| formula | case | method | remark | result |
|---|---|---|---|---|
| N₂H₄ adsorbed on NH-precovered Rh(111) with 7.9 NH per nm² | 1.01 nm² cell | rev-vdW-DF2 | this method missed its lab check on clean surfaces; the layer rearranges into a higher form than its reference, and a lower one may exist | energy of adsorption (negative = exothermic) -0.54 eV; change in E_ads with respect to the pristine surface (positive = less strongly bound) 1.03 eV |
| Ti(N(CH3)2)2(C2H5)Cl adsorbed on Al-terminated γ-TiAl(110) | - | rev-vdW-DF2 | this method missed its lab check | energy of formation from Ti(s), CH₄(g), NH₃(g), HCl(g) and H₂(g) 0.61 eV |
| F on O's site in amorphous In-Zn oxide (In:Zn = 2:1) | at an O site originally bonded to In at 2.05 Å, In at 2.11 Å, In at 2.13 Å | DFT (r2SCAN) | a learned potential made the glass; not checked against measurements; one site in one model; in a larger cell the conduction band may take its electrons | (1+/1-) transition level below the conduction band -0.71 eV |
| bare TiN(100) | reaction [C6H6N]* + Ru(EtCp)2 → EtCp* + [C6H6N]Ru(EtCp) (Ru(EtCp)2 = bis(ethylcyclopentadienyl)ruthenium) at a full inhibitor layer of aniline (bound by aniline → C6H6N* + ½ H2; 4.5 per nm²), 1.78 nm² cell, gas at 10 Pa | transition-state theory on optB88-vdW//r2SCAN+rVV10 | not checked against measurements; from a constrained structure, not a true saddle; with estimated vibrations | common logarithm of the forward reaction rate coefficient (per second, from the adsorbed state) at 250 °C -52.3 |
| amorphous InGaZnO_x (In/Ga/Zn molar ratio 2/1/1) | 12 O atoms (those within 4 Å of the defect) at an O vacancy holding one H (charge +1; as H on metal; the missing O was bonded to 2 In and 1 Ga; nearest metals In at 2.1 Å, In at 2.1 Å, Ga at 2.8 Å, Zn at 3.7 Å and Ga at 3.9 Å) | DFT (r2SCAN) | not checked against measurements; a learned potential made the glass; includes a lasting rearrangement of the glass; without the cell's charged background, about 0.2 eV higher per unit of positive charge | mean initial-state chemical shift in O 1s binding energy with respect to the same sites in the defect-free host 0.04 eV |
| InGaZnO₄ (R3m) containing 3.1×10²¹ cm⁻³ of Al_Zn defects (25% of Zn sites) | crystal with Ga and Zn in separate layers, periodic array of neutral dopants, at the undoped r2SCAN lattice, no spin-orbit coupling | LAK on r2SCAN geometries | not checked against measurements | penetration of the Fermi level into the conduction band of the impurity-free host with as many electrons in a uniform positive background 1.961 eV |
| Al- and Nb-codoped o-HfO₂ (Pca2₁), Al at 6.25% and Nb at 6.25% of the cation sublattice | stress-free, one quasi-random Hf28Al2Nb2O64 cell, uniform polarization reversal with the polar and spacer layers swapping roles | HSE06 on r2SCAN+rVV10 geometries | - | theoretical VBM–CBM gap (at the transition state) 4.96 eV |
| amorphous Si₃N₄ with surface densities of 4.3 NH₂ and 4.3 NH per nm² | tricarbonyl(2,3-dimethylbutadiene)ruthenium adsorbed on a full inhibitor layer of acetic acid (bound by AcOH + NH2* → C2H3O2* + NH3; 4.3 per nm²), 1.16 nm² cell, gas at 10 Pa | transition-state theory on rev-vdW-DF2//r2SCAN+rVV10 | not checked against measurements; one patch of a glass that a learned potential made; the slab has a lower form; with estimated vibrations | base-10 logarithm of the equilibrium fractional coverage of the intact adsorbate at 250 °C, without reactions -9.5 |
| pristine W(110) | C atom (bonded to 3 H and C; one of 2 alike) of intact adsorbed 3-hexyne, coverage 0.88 per nm² | PBEsol ΔSCF on r2SCAN+rVV10 geometries | its lab check passed, but had no case like this | C 1s XPS peak position on a Fermi-referenced binding-energy scale calibrated with one measured line 284.77 eV |
| isolated slab of 8 cation layers cleaved from bulk α-Al₂O₃ (corundum, R-3c) along the (0001) plane | indexed on a 4.8 × 4.8 × 13.0 Å cell, with 1 HF taken up on each face per 20 Å² cell | one-shot HSE06 on r2SCAN+rVV10 orbitals and geometries | not checked against measurements; sensitive to the arrangement of H; the k-mesh can miss a band edge | E_ea relative to the bulk conduction-band edge (mean of both sides) 2.42 eV |
| amorphous In-Ga-Zn oxide (In:Ga:Zn = 1:3:6) | O atom (bonded to 2 Ga and 1 Zn at 1.81 to 2.02 Å), defect-free, quenched sample 1 | DFT (r2SCAN) | such values missed their lab check; a learned potential made the glass; the sign means little, as η is near 1 | nuclear quadrupole coupling constant C_Q of ¹⁷O -4.09 MHz; EFG asymmetry parameter η 0.99 |
| Te-site Sn in free-standing 2H-MoTe₂ single layer | - | hybrid DFT (HSE06) | such sites, shapes and spins missed their lab check | d_NN(Sn–Mo), q = -1 2.74 Å; Q_B(Sn) at q = -1 0.17 e; net magnetic moment from spin at q = -2 0.0 μB; d_NN(Sn–Mo), q = -2 2.86 Å; Q_B(Sn) at q = -2 0.08 e |
| gallium zinc oxide (amorphous, 1 Ga per 2 Zn) | Ga atom (bonded to 4 O; 2.75 Å from the defect) at an O vacancy holding one H (charge -1; as H on metal; the missing O was bonded to 4 Zn; nearest metals Zn at 1.6 Å, Zn at 1.8 Å, Zn at 1.9 Å, Zn at 2.1 Å and Zn at 2.9 Å) | HSE06 on r2SCAN geometries | such values missed their lab check; a learned potential made the glass; it may ionize in a larger cell; metals trap two of the electrons, and in HSE06 such forms are almost never as stable as charge +1 | C_Q(⁷¹Ga) 11.4 MHz |
| amorphous InGaZnO_x (In/Ga/Zn molar ratio 3/2/1) | O vacancy holding one H (charge 0; as H on metal; the missing O was bonded to 2 In, 1 Ga and 1 Zn; nearest metals Ga at 1.9 Å, In at 2.4 Å, Zn at 2.5 Å, In at 2.6 Å and In at 3.6 Å) | hybrid DFT (HSE06) | not checked against measurements; a learned potential made the glass; it may ionize in a larger cell | E(q) − [E(q+1) + E(q−1)]/2 (positive means charge state q is never stable) 1.20 eV |
| reaction CH2CH* → CH2* + CH* on Si/Ti-terminated C54-TiSi2(131) (axes a < b < c) | - | RPBE//rev-vdW-DF2 | not checked against measurements | ΔE_rxn (species adsorbed separately) 0.03 eV |
| HfO₂(-111) (monoclinic, fluorinated, F coverage 18.3 nm⁻²) | N atom (bonded to 2 C and Si, and to Hf of the surface; one of 2 alike) of intact adsorbed SiMe2(NMe2)2, coverage 0.76 per nm² | HSE06 ΔSCF on r2SCAN+rVV10 geometries | not checked against measurements; the surface is metastable, as it has a lower form; a bond of the surface opens | N 1s BE shift referenced to N attached to 2 C and one Si in BDMADMS vapor 3.05 eV |